At the SOGGA level, the niobium manganese gallium carbide NbMn3Ga2C2 (P3m1) (ferromagnetic (11-20) planes stacked antiferromagnetically) shows a DOS near EF (about ±0.4 eV) of 0.803 states/eV per atom and a maximum site-projected spin moment of 1.748 μ_B.
According to r²SCAN, Sn2Si4C5Ge (Pmm2) (under 15 GPa) has a DOS near EF (about ±0.4 eV) of 0.079 states/eV per atom.
At the r2SCAN+D3(BJ) level, Pd3TaTeSe7 (Pm) shows a DOS near EF (about ±0.4 eV) of 0.371 states/eV per atom.
At the SOGGA11 level, CoC4N2H4Br2 (Cmmm) (in the CoC4N2H4Cl2 lattice) shows a DOS near EF (about ±0.4 eV) of 0.164 states/eV per atom, a DOS spin polarization near EF of 46.46 % and a maximum site-projected spin moment of 0.870 μ_B.
According to vdW-DF-cx, Hf2NiCu3AlGa (P3m1) (biaxial ε∥ = +1.5%, (0001) plane) has a DOS near EF (about ±0.4 eV) of 0.434 states/eV per atom.
According to mTASK, La2SbSe (R-3m) has a DOS near EF (about ±0.4 eV) of 0.348 states/eV per atom.
According to MN15-L, the hafnium vanadium telluride Hf3VTe8 (R-3m) (remark: doubtful) has a DOS near EF (about ±0.4 eV) of 0.392 states/eV per atom and a maximum site-projected spin moment of 2.135 μ_B.
According to vdW-DF-C09, VSe2 (P-3m1) (no spin) has a DOS near EF (about ±0.4 eV) of 0.687 states/eV per atom.
At the HSE06 level, Zr3PdNi3P4 (Pm) shows a DOS near EF (about ±0.4 eV) of 0.177 states/eV per atom.
According to LDA, TiMo3Se5Te3 (Cm) (+0.75% biaxial strain in the (100) plane) has a DOS near EF (about ±0.4 eV) of 0.406 states/eV per atom.
According to PBEsol, intermetallic ZrMn2Pd9 (P4/mmm) (uniaxial [100] strain of +2.4%) has a DOS near EF (about ±0.4 eV) of 0.742 states/eV per atom, a DOS spin polarization near EF of 10.26 %, a maximum site-projected spin moment of 3.824 μ_B, a strain energy of 3.325 meV atom⁻¹ and an applied uniaxial stress (σ > 0 for tension) of 3.092 GPa.
At the SOGGA level, intermetallic Ti5In3 (P63/mcm) shows a DOS near EF (about ±0.4 eV) of 1.176 states/eV per atom.
According to PBEsol+SOC, Pu2InGa (P4/mmm) has a DOS near EF (about ±0.4 eV) of 1.973 states/eV per atom, a maximum site-projected spin moment of 4.964 μ_B and a maximum on-site orbital magnetic moment (absolute value) of 1.890 μ_B.
At the vdW-DF2 level, the calcium vanadium oxide CaV4O10 (Pmm2) (without spin polarization) shows a DOS near EF (about ±0.4 eV) of 0.421 states/eV per atom.
At the r²SCAN level, intermetallic FeIr3 (Pm-3m) (biaxial ε∥ = +2.25%, (111) plane) shows a DOS near EF (about ±0.4 eV) of 0.940 states/eV per atom and a maximum site-projected spin moment of 3.188 μ_B.
According to rVV10, intermetallic HfMn2Ga5 (I4/mmm) (without spin polarization) has a DOS near EF (about ±0.4 eV) of 1.106 states/eV per atom.
At the LDA level, Ti2Pt3S4Se6 (P3m1) shows a DOS near EF (about ±0.4 eV) of 0.351 states/eV per atom.
At the PBEsol level, Cr2CN (Pmmn) shows a DOS near EF (about ±0.4 eV) of 0.498 states/eV per atom and a relative energy vs. P-6m2 ordering of 8.839 meV atom⁻¹.
At the PBEsol level, Ge5C (Fmmm) shows a DOS near EF (about ±0.4 eV) of 0.181 states/eV per atom.
At the PBEsol level, intermetallic W2Cu5Pt7Pd2 (I-42m) shows a DOS near EF (about ±0.4 eV) of 0.616 states/eV per atom.
According to r²SCAN, the lanthanum manganese cobalt phosphide LaMnCoP2 (F222) has a DOS near EF (about ±0.4 eV) of 0.636 states/eV per atom.
At the r2SCAN-L level, Hf2CN (Pmm2) shows a DOS near EF (about ±0.4 eV) of 0.199 states/eV per atom.
At the r²SCAN level, intermetallic U4ReOsAl6 (P-3m1) shows a DOS near EF (about ±0.4 eV) of 0.827 states/eV per atom, a DOS spin polarization near EF of 59.83 % and a maximum site-projected spin moment of 2.358 μ_B.
At the PBEsol level, RhIn3 (P42/mnm) (+2.25% biaxial strain in the (110) plane) shows a DOS near EF (about ±0.4 eV) of 0.364 states/eV per atom, a strain energy of 10.53 meV atom⁻¹ and an average of the two in-plane principal stresses (tension taken as positive) of 3.295 GPa.